Within ωB97M-V//r2SCAN+rVV10, SiMe3(NMe2) adsorbed on β-Si3N4(0001) with 6.0 NH2 and 6.0 NH per nm² (coverage 0.67 per nm², intact) (remark: not checked against measurements) is found to have an adsorbate binding energy Eb (more negative = stronger binding) of -0.57 eV.
Within ωB97M-V//r2SCAN+rVV10, 2,2,6,6-tetramethyl-3,5-heptanedione (enol) adsorbed on Si(100)-(2×1), with one H on each dimer atom (coverage 0.42 per nm², intact) (remark: not checked against measurements; at best metastable, as a reacted form is lower in r2SCAN+rVV10) is found to have an adsorbate binding energy Eb (more negative = stronger binding) of -0.61 eV.
Within r2SCAN+rVV10, SiCl4 on fluorinated wurtzite ZnO(0001) (5.6 bridging F/nm²) (coverage 0.92 per nm², intact) (remark: not checked against measurements; the slab has an unscreened polarization field; at best metastable, as a reacted form is lower in r2SCAN+rVV10; a bond of the surface opens) is found to have an adsorbate binding energy Eb (more negative = stronger binding) of -1.44 eV.
SiPh(OMe)3 adsorbed on bare TiN(100) (coverage 0.56 per nm², intact) was studied in rev-vdW-DF2 (remark: the same calculation in r2SCAN+rVV10 missed its lab check), where its adsorbate binding energy Eb (more negative = stronger binding) equals -1.52 eV.
Within rev-vdW-DF2, CH2F2 on clean NiSi(010) (Pnma setting, b the shortest axis) (coverage 0.89 per nm², intact) (remark: not checked against measurements; the thin slab distorts; the surface is metastable, as it has a lower form; at best metastable, as a reacted form is lower in r2SCAN+rVV10) is found to have an adsorbate binding energy Eb (more negative = stronger binding) of -0.19 eV.
Within r2SCAN+rVV10, AlMe2Cl adsorbed on bare GaP(110) (coverage 0.80 per nm², intact) (remark: this method missed its lab check; counts from the monomer, though the vapour can be largely dimers) is found to have an adsorbate binding energy Eb (more negative = stronger binding) of -1.81 eV.
C2H2* on the Si-terminated hexagonal MoSi2(10-11) surface was studied in RPBE//rev-vdW-DF2 (remark: the same calculation in rev-vdW-DF2 missed its lab check), where its adsorption energy ΔE_ads (exothermic negative) equals -2.07 eV and its ΔE_form (ref. CH4(g) and H2(g)) equals 2.47 eV.
SiF4 adsorbed on the α-cristobalite SiO2 (101) surface (4.9 single silanols nm⁻²) (coverage 0.61 per nm², intact) was studied in HSE06-D3//r2SCAN+rVV10 (remark: the same calculation in r2SCAN+rVV10 missed its lab check), where its adsorbate binding energy Eb (more negative = stronger binding) equals -0.33 eV.